When Mo3Ge2Si4 (I4/mmm) is calculated with SG4, the elastic stiffness constant C33 is 479.5 GPa, the elastic stiffness constant C44 is 193.5 GPa and the Hill-averaged Poisson ratio is 0.168.
We ran DFT (r2SCAN) on AlRu4Ti3 (I4/mmm) and found that its lattice parameter a is 4.304 Å, its c lattice constant is 12.19 Å, its volumetric mass density is 8.457 g cm⁻³, its average distance from each atom to its closest neighbor is 2.615 Å and its minimum nearest-neighbour distance is 2.606 Å.
When a neutral missing Se atom (VSe) (next to 1 Bi and 2 In) in InBi2Se4Cl (C2/m) (supercell size: 24 atoms, reference: pure elements) is calculated with DFT (r2SCAN) (remark: doubtful: it relaxed to a cell whose proportions differ from the given one's by over 8%), the ΔEf is 2.80 eV.
We ran DFT (r2SCAN) on CuAgBa2(11-20) surface (R3m) (4.6 Å thick) and found that its specific surface energy is 0.52 J/m².
We ran PET-MAD-S 1.6 (machine-learned potential) on a neutral missing La atom (VLa) (site 3 of 5) in AlYLa14 (P4/mmm) (supercell size: 32 atoms, reference: pure elements) and found that its ΔEf is 1.36 eV.
When a neutral Ni-on-Ge antisite (NiGe) in NiSr2Ge (R3m) (supercell size: 28 atoms, reference: pure elements) is calculated with r2SCAN+rVV10, the ΔEf is 1.82 eV.
When Ga substituting for B (9-fold site) in ZrNbB2 (C2) (1 in 14) is calculated with r2SCAN+SOC, the electronic DOS in a window of about ±0.4 eV centered on the Fermi energy is 0.375 states/eV per atom.
When Sr incorporated on the Ba sublattice (SrBa) in ZnCaBaSe3 (Cmcm) (1-in-6 replacement) is calculated with hybrid DFT (HSE06), the calculated widest gap in the density of states around EF is 2.812 eV and the calculated HOMO-LUMO energy gap ΔEHL is 2.812 eV.